The Be(Al) defect in 3R-AlCuO2 (1 of 7 replaced) was studied in DFT-r2SCAN, where its substitution energy equals 2.9 eV. Within DFT-r2SCAN, CuMgP in F-43m, no. 216 is found to have a lattice parameter along the a axis of 5.792 Å. The (010) face of Rb2HOCl in P2_1/m, no. 11 (8.8 Å thick film) was studied in HSE12s, where its computed minimum vertical band gap equals 4.880 eV. The In(Al) defect in AlZn2Ag4 in Cmmm, no. 65 (1 of 4 replaced) was studied in DFT-PBEsol, where its substitution energy equals 0.4 eV. Experiment gives undoped HfSiO4 (amorphous) a band gap of 6.0 eV. The neutral V(O) defect in zircon-type HfSiO4 (supercell of 36 atoms) was studied in DFT-HSE06, where its computed largest Eg near the Fermi energy equals 4.280 eV and its computed energy gap between occupied and unoccupied states equals 4.280 eV. The (110) surface of Nb5Cu in P4/mmm (7.0 Å film) was studied in DFT-PBEsol, where its vacuum work function equals 4.6 eV. Within OFR2, a neutral Ge interstitial in Sn4Ge3Si9 in Pm (32-atom cell, from the pure elements) (remark: doubtful: it includes the strain energy of another functional's geometry) is found to have a formation energy E_f of 3.1 eV. In2Al4P5As in P3m1 was studied in DFT-HSE06, where its computed largest Eg near the Fermi energy equals 2.103 eV and its computed energy gap between occupied and unoccupied states equals 2.103 eV. Within SevenNet-0 (machine-learned potential), TaYN2O in Pmc2_1, no. 26 is found to have a ΔEf of -2.0 eV/atom. A neutral Zn vacancy in YSc2Zn in P4/mmm (32-atom cell) was studied in r²SCAN+SOC, where its DOS near EF (about ±0.4 eV) equals 1.241 states/eV per atom. Within DFT-HSE06, the (100) face of TlNa2PO4 in I-42m, no. 121 (14.1 Å thick film) is found to have a CBM depth below vacuum of 3.0 eV. Within DFT-HSE06, Ga4Ag3PdSrBa in I2_12_12_1, no. 24 (remark: doubtful: the cells may differ in a second way, such as a distortion that only some of them made, so their differences needn't come from the stated change) is found to have an energy relative to the composition-weighted average of Ba2PdAg3Ga4 and Sr2PdAg3Ga4 in their P-4m2 forms of -3.882 meV atom⁻¹. The Co(Ge) defect in TaGe2 in P3_212, no. 153 (1 of 18 replaced) was studied in optB86b-vdW, where its DOS near EF (about ±0.4 eV) equals 0.412 states/eV per atom, its spin polarization P close to the Fermi level equals -13.93 %, its net magnetic moment of the simulation cell (spin only) equals 1.025 Bohr magnetons and its largest single-site spin moment (m_max) equals 0.896 Bohr magnetons. The (11-20) face of RuRbF6 in R-3m, no. 166 (11.7 Å thick film) was studied in DFT-HSE06, where its mean nearest-neighbour (NN) spacing equals 1.994 Å, its separation of the film's two opposite outermost atomic planes equals 10.52 Å and its smallest interatomic separation equals 1.841 Å. Nb2NaKO6 in Pm, no. 6 was studied in DFT-r2SCAN, where its lattice parameter along the a axis equals 4.049 Å, its lattice parameter b equals 3.941 Å and its lattice constant c equals 7.980 Å. The (100) face of NbTi2CN2 in I4mm, no. 107 (6.1 Å thick film) was studied in DFT-PBEsol, where its vacuum work function equals 3.5 eV.